First-principles data

At the SevenNet-0 (machine-learned potential) level, BeMn$_3$Te$_4$ in P3m1 (remark: not the ground state; without LO-TO splitting) shows a highest-frequency Γ mode without LO–TO splitting of 418 cm⁻¹.
According to GGA-PBEsol, La$_2$Au$_2$Zn$_4$InGa in C222 has a D(E) averaged from about 0.4 eV below to about 0.4 eV above E$_F$ of 0.625 states/eV per atom and a maximum zone-centre vibrational frequency of the computational cell of 230.3 cm⁻¹.
According to LDA, Ba$_2$Sr$_2$Ag in P4/mmm (fixed Ba$_2$Sr$_2$Cu cell) has a calculated bandgap of 0.00 eV.
At the r²SCAN level, Ti$_2$LiSb$_3$ in P$\bar{4}$m2 shows a bulk resistivity × MFP, c direction of 39.91 10⁻¹⁶ Ω m².